Calculated properties

Within PBEsol, substitutional silver on the gold site (12-fold site) in Sr2Pd5Au5 (space group Pmmm) (1 in every 10 substituted) is found to have an average DOS within approximately ±0.4 eV of the Fermi level of 0.466 states/eV per atom. Neutral tin on the indium site (site 3 of 4) in In9SnBi2 (space group P4/mmm) (supercell size: 24 atoms) was studied in r2SCAN (remark: doubtful: the cells may differ in a second way, such as a distortion that only some of them made, so their differences needn't come from the stated change), where its average DOS within approximately ±0.4 eV of the Fermi level equals 0.473 states/eV per atom. Within HISS, substitutional copper on the silicon site (next to 2 Ge and 8 W) in ordered W5Ge0.5Si2.5 (space group C2) (1 in every 10 substituted) (remark: doubtful: the cell isn't fully relaxed) is found to have an average DOS within approximately ±0.4 eV of the Fermi level of 0.355 states/eV per atom. Within r2SCAN, the neutral tungsten vacancy (site 2 of 3) in NbW3Se7Te (space group P3m1) (supercell size: 48 atoms) is found to have an average DOS within approximately ±0.4 eV of the Fermi level of 0.308 states/eV per atom. Within PBEsol, ScRhGe (space group Pnma) is found to have an average DOS within approximately ±0.4 eV of the Fermi level of 0.480 states/eV per atom. Within HSE06, neutral antimony on the calcium site in Ca2Pd3Sb2 (space group C2/m) (supercell size: 28 atoms) is found to have an average DOS within approximately ±0.4 eV of the Fermi level of 0.281 states/eV per atom. Within r2SCAN+rVV10, neutral hydrogen in an interstitial position in TlMnVBr6 (space group P312) (supercell size: 27 atoms) is found to have an average DOS within approximately ±0.4 eV of the Fermi level of 0.200 states/eV per atom, a spin polarization near EF of 100 %, a total magnetization of the cell of 22 μ_B and a largest atomic spin magnetic moment of 4.581 μ_B. CoIn2O4 (space group Fd-3m) was studied in PBEsol, where its average DOS within approximately ±0.4 eV of the Fermi level equals 0.325 states/eV per atom, its spin polarization near EF equals -97.40 % and its largest atomic spin magnetic moment equals 2.472 μ_B.